Computed values

Formula, System, Method, Remark, Result
siloxane-terminated α-quartz SiO2(0001) surface, "C atom (in C2H6N; bonded to 3 H and N; one of 2 alike) of the adsorbed product of the step SiMe3(NMe2) → SiMe3* + NMe2*, adsorption density 0.70 nm⁻²", HSE06 ΔSCF on r2SCAN+rVV10 geometries, "its lab check passed, but had no case like this; the product may have lower forms", "core-level C 1s binding energy (from the vacuum level of the adsorbate-free surface, calibrated to one measured line) 291.10 eV"
Ga2O3 in the amorphous phase, "O atom (neighbours Ga at 1.82 Å (which has 4 O), Ga at 1.88 Å (5 O), Ga at 1.93 Å (4 O); 2.4 Å from the defect) at an O vacancy holding one H (charge -1; as H on metal; the missing O was bonded to 3 Ga; nearest metals Ga at 1.4 Å, Ga at 1.5 Å, Ga at 2.6 Å, Ga at 2.8 Å and Ga at 3.4 Å)", r²SCAN, "not checked against measurements; a learned potential made the glass; the structure isn't a minimum in HSE06; metals trap two of the electrons; without the cell's charged background, about 0.2 eV higher per unit of positive charge; with the core hole its sign may differ", initial-state O 1s binding-energy shift (relative to its element's mean in the defect-free film) -0.07 eV; initial-state O 1s binding-energy shift (relative to the same atom without the defect) -0.93 eV
P substituting for Si at the coincidence interface of Pnma NiSi(010) with Ta-terminated WC-type TaN(0001), "one solute atom per 1.42 nm², matched at 5:19 surface cells, rotated by 7.4°, TaN strained by 3.5% and -3%", RPBE, "the same calculation in r2SCAN missed its lab check; an idealized interface, with no sites tried inside the TaN; the conductor would break within itself first", Rice-Wang change in the work of separation per solute atom (negative if embrittling) (solute on the NiSi fracture surface) -0.66 eV
N occupying the oxygen site in amorphous 2:2:1 In-Ga-Zn oxide, site average, HSE06, "a learned potential made the glass; not checked against measurements, and a related check on crystals missed; a single hole may be bound too weakly", effective correlation energy U 0.14 eV
bare rutile SnO2(110), "ordered monolayer of the carboxylic acid C8H8O2 (R-COOH → RCOO* + H*, R = benzyl, H* on a surface anion), 2.33 molecules per nm², 1 per cell", r2SCAN+rVV10 on rev-vdW-DF2 geometries, this kind of calculation missed its lab check; sensitive to the slab's thickness; such changes were mostly too negative, "change in work function on coating (the step in the vacuum level, with no band bending) -2.26 eV"
shorted MIM capacitor with a wurtzite Al0.67Sc0.33N(0001) dielectric and Mo(110) electrodes, "8 cation planes thick, ordered alloy with zigzag chains of the rarer cation, bcc Mo strained to fit the film, abrupt single-domain model, with Nb in place of the metal of the electrode's first plane at its top interface, polarized away from the top interface", TASK on r2SCAN+rVV10 geometries, not checked against measurements, out-of-plane electric field in the film (negative if it opposes the polarization) 4.9 MV/cm
perovskite (SrTiO3)_8 containing 1 substitutional Pb at Sr positions, "stress-free, space group R3, pseudocubic axes a ≤ b ≤ c", GGA-PBEsol, "not checked against measurements; the cell is polar, so this may be a frozen ferroelectric's response; omits the quantum motion that keeps real SrTiO3 non-polar; includes local shifts around the defects", ionic polarization from formal charges 17.8 μC/cm²
MoOBr4/Mo5Si3(110) (Si-terminated), -, rev-vdW-DF2, -, Mo-O bond length within the adsorbate 2.04 Å